Calculated properties

We ran r²SCAN on a (107)-oriented surface of tetragonal TaP (I4₁md) and found that its surface energy is 2.64 J/m2. When a neutral vacant oxygen site in monoclinic Gd₄Al₄O₁₁ (Pm) is calculated with r²SCAN, the change of the net moment by a vacancy is 0.00 μB.